First-principles data

clean (100)-oriented TiN surface, reaction 4 PC8H18O3* → P2C16H34O5* + PC8H19O3* + PC8H17O3* + H2O* at a full inhibitor layer of octylphosphonic acid (bound by OctPO3H2 → PC8H18O3* + ½ H2; 5.0 per nm²), 1.78 nm² cell; transition-state theory on rev-vdW-DF2//r2SCAN+rVV10 (remark: r2SCAN+rVV10 missed its lab check on layers' densities and losses; a higher saddle may lie on the way; other bonds change too; the products may lie far above their lowest places; the saddle may be that of another motion; with estimated vibrations); log10 of the backward rate constant (s⁻¹) at 250 °C 7.3
chlorine-functionalized SiO₂(101) in the α-cristobalite phase with 4.9 Cl per nm², reaction MoCl5 → MoCl4* + Cl* (opening one of the surface's Si-O bonds), 1.63 nm² cell, gas at 10 Pa; transition-state theory on optB88-vdW//r2SCAN+rVV10 (remark: r2SCAN+rVV10 missed its lab check on sticking probabilities; a lower path may exist; the product can fall back, so it assumes a further step that takes 1 s; with estimated vibrations); log10 of the site-normalized net reaction rate in s⁻¹ at 150 °C, with competing channels neglected -34.1; log10 of the site-normalized net reaction rate in s⁻¹ at 250 °C, with competing channels neglected -27.9; log10 of the site-normalized net reaction rate in s⁻¹ at 350 °C, with competing channels neglected -24.4; log10 of the site-normalized net reaction rate in s⁻¹ at 450 °C, with competing channels neglected -22.7